Computed values

When the isolated neutral Co–Rh diatomic system (lowest electronic state found, head-on collision, vs. center-of-mass energy) is calculated with scalar-relativistic LDA (remark: not checked against measurements), the apsis of the collision at 1000 eV is 0.601 Å and the apsis of the collision at 3000 eV is 0.4274 Å.

When the reaction Sc(CH3NC(CH3)NCH2)(Me-amd)* → Sc(Me-amd)* + CH3NC(CH3)NCH2* on Al/Sc-terminated Al3Sc(111) (Me-amd: N,N'-dimethylacetamidinate) is calculated with harmonic transition-state theory on rev-vdW-DF2 (remark: this method missed its lab check on barriers), the lg(k_fwd/s⁻¹) at 200 °C is 1.3, the lg(k_fwd/s⁻¹) at 300 °C is 2.9, the lg(k_fwd/s⁻¹) at 400 °C is 4.1 and the base-10 logarithm of the per-site reverse rate constant in s⁻¹ at 300 °C and unit coverages is 7.1.

When an O atom (bonded to 1 In and 2 Ga; 3.35 Å from the defect) at interstitial H (charge -1; as H on metal; nearest metals Ga at 1.6 Å, In at 2.0 Å, Ga at 2.9 Å, Ga at 3.1 Å and Ga at 3.1 Å) in InGaZnO4 (amorphous, low density, 5.24 g/cm³) is calculated with HSE06 on r2SCAN geometries (remark: such values missed their lab check; a learned potential made the glass; usually not the lowest form at this charge), the C_Q(¹⁷O) is 3.38 MHz.

We ran rev-vdW-DF2//r2SCAN+rVV10 on bis(cyclopentadienyl)dimethylhafnium adsorbed on bare TiSi2(001) in the C54 phase (supercell area of 1.57 nm²) (remark: not checked against measurements; a lower, reacted state exists; the slab has a lower form) and found that its E_ads of the molecule (negative = bound) is -1.35 eV.

We ran r2SCAN+rVV10 on a C atom (in C3H6O2; bonded to 2 H and 2 C) of reacted EtCOOH (inserted into a surface Si-Si bond) on Si(100)-(2×1) with one OH and one H coadsorbed on each dimer in a non-alternating arrangement along the row (0.85 nm⁻² coverage) (remark: other products may be lower) and found that its C-H bond distance is 1.10 Å, its internuclear distance of the carbon-carbon bond is 1.52 Å and its height above the topmost non-hydrogen atom of the adsorbate-free surface is 1.4 Å.

When an O atom (neighbours Zn at 1.96 Å (which has 3 O), Zn at 2.02 Å (4 O), In at 2.19 Å (6 O), Ga at 2.23 Å (6 O), In at 2.37 Å (4 O); 3.15 Å from the defect) at an O vacancy holding one H (charge 0; as H on metal; the missing O was bonded to 2 Ga and 1 Zn; nearest metals In at 1.9 Å, Zn at 2.2 Å, Ga at 2.7 Å, In at 3.0 Å and Ga at 3.1 Å) in amorphous InGaZnO_x (In/Ga/Zn molar ratio 1/1/2) is calculated with DFT-r2SCAN (remark: a learned potential made the glass; it may ionize in a larger cell; this form is never the stable one in HSE06), the integrated s spin density within the atom's PAW sphere is 0.011 electrons and the α minus β p-electron population in the atom's PAW sphere is 0.087 electrons.

We ran DFT-r2SCAN on an In atom (with a share of the trapped electrons; neighbours O at 2.05, 2.25 and 2.35 Å; H at 2.23 Å; nearest metal In at 2.91 Å; 1.71 Å from the defect) at an O vacancy holding one H (charge -1; as H on metal; the missing O was bonded to 3 In and 1 Ga; nearest metals In at 1.7 Å, Ga at 2.2 Å, In at 2.2 Å, Ga at 2.5 Å and Ga at 3.5 Å) in a-In-Ga-O (cation ratio In:Ga = 2:1) (remark: not checked against measurements; a learned potential made the glass; metals trap two of the electrons, and in HSE06 such forms are almost never as stable as charge +1; without the cell's charged background, about 0.2 eV higher per unit of positive charge; with the core hole its sign may differ) and found that its initial-state ΔBE(In 1s) vs. the In mean in the defect-free film is 0.55 eV and its initial-state In 1s core-level shift (CLS) from the same atom's binding energy in the pristine structure is 0.81 eV.

When an O atom (bonded to 1 Ga and 3 Zn; to 1 Ga and 2 Zn without the defect; 3.13 Å from the defect) at an O vacancy (charge 0; the missing O was bonded to 2 Ga and 2 Zn; nearest metals Ga at 1.6 Å, Ga at 1.7 Å, Zn at 2.6 Å, Zn at 2.8 Å and Zn at 3.3 Å) in amorphous Ga-Zn oxide (Ga:Zn = 1:2) is calculated with DFT-r2SCAN (remark: not checked against measurements; a learned potential made the glass; includes a lasting rearrangement of the glass; with the core hole its sign may differ), the initial-state ΔBE(O 1s) vs. the O mean in the defect-free film is 0.40 eV and the initial-state O 1s core-level shift (CLS) from the same atom's binding energy in the pristine structure is 0.58 eV.

When a substitutional Cl impurity in diamond (carbon) (q = 0, S = 3/2, approximately C_2v symmetry) is calculated with PBEsol on HSE06 geometries (remark: the ground state is unsure), the spin population summed over all C atoms is 2.43 electrons and the spin population summed over all Cl atoms is 0.57 electrons.

We ran r2SCAN on HSE06 geometries on the Cu-H pair (Cu_Zn–H_i) in B4 zinc monoxide (charge +1, spin 1/2, about Cs symmetry, nucleus: Zn with 4 O at 1.96 to 1.98 Å, 3.37 Å from the atom with the most spin, mean of 2 alike) (remark: the isotropic part lacks core polarization) and found that its isotropic part of the zinc-67 hyperfine coupling is -2.29 MHz and its axial component (A∥ − A_iso)/2 of the ⁶⁷Zn hyperfine tensor is 0.36 MHz.

When Si3H8 adsorbed on amorphous Si3N4 with surface densities of 4.3 NH2 and 4.3 NH per nm² (supercell area of 1.16 nm²) is calculated with r2SCAN+rVV10 (remark: not checked against measurements; one patch of a glass that a learned potential made; the slab has a lower form), the E_ads of the molecule (negative = bound) is -0.60 eV.

When antipolar orthorhombic Pbca HfO2 with a samarium cation fraction of 6.25% and a compensating oxygen-vacancy concentration of 1.56% of O sites (zero external stress, random alloy modelled by one Hf30Sm2O63 SQS) is calculated with HSE06 on r2SCAN+rVV10 geometries (remark: not checked against measurements; 4f levels left out), the highest occupied state relative to that of the ferroelectric Pca2_1 phase (anion alignment) is -0.11 eV and the conduction band edge relative to that of the polar Pca21 phase, with levels aligned at the anions is 0.60 eV.

We ran DFT-r2SCAN on tetragonal (P42/nmc) ZrO2 with Zn on 6.25% of the cation sites and compensating vacancies on 3.12% of the O sites (stress-free, one quasi-random Zr30Zn2O62 cell) (remark: the same calculation in r2SCAN+rVV10 missed its lab check) and found that its average low-frequency dielectric constant at constant strain is 42.9, its smallest principal value of εr^S (static) is 20.2, its intermediate principal value of the clamped static dielectric tensor is 49.8 and its ε_max^S (static, largest principal value) is 58.8.

When O interstitial in 2:1:1 (In:Ga:Zn) amorphous In-Ga-Zn oxide (at a site where it rests at charge 0 as a peroxide ion, with O bonded to Ga at 1.87 Å, In at 2.22 Å, and O bonded to Zn at 2.12 Å, In at 2.13 Å, In at 2.50 Å, Fermi level at the conduction band minimum, against ½O2) is calculated with DD-PBE0 (remark: a learned potential made the glass; not checked against measurements, and a related check on crystals missed; one site in one model; includes a lasting rearrangement of the glass), the ΔEf (charge -2) is -1.46 eV.

We ran DFT-r2SCAN on an N-Ga3 dangling bond near the polar GaN/SiO2 interfaces (0.9 Å into the GaN from interface 2, the N face, (000-1), of GaN against SiO2, total charge +1, reaction: N-H + H on an anion → bare N + H2) (remark: one path at one site in one model; more than one step, with one saddle converged; the reactants have a lower arrangement; a lower spin state wasn't relaxed; only H's modes are counted; not checked against measurements) and found that its ZPE correction to the forward barrier (H) is -0.303 eV, its ZPE correction to the forward barrier (D) is -0.214 eV, its zero-point energy correction to the reverse barrier for hydrogen is -0.017 eV, its ZPE(transition state) − ZPE(final state) for deuterium is -0.012 eV, its ZPE(final state) − ZPE(initial state), H isotope is -0.286 eV and its ZPE correction to the reaction energy (D) is -0.202 eV.

We ran ωB97X-D3(BJ) on the product adduct in the gas-phase ligand-exchange reaction of TaBr5 with AlI3 to give TaBr4I and AlBrI2 (spin singlet) and found that its Ta–Br distance (bond broken in the reaction) is 2.72 Å, its Mayer bond index of the Ta-Br bond that the reaction cleaves is 0.56, its Al–I distance (bond broken in the reaction) is 5.66 Å, its Mayer bond index of the Al-I bond that the reaction cleaves is 0.00, its r(Ta–I) for the bond made in the reaction is 2.59 Å and its Ta–I Mayer BO (bond made in the reaction) is 1.41.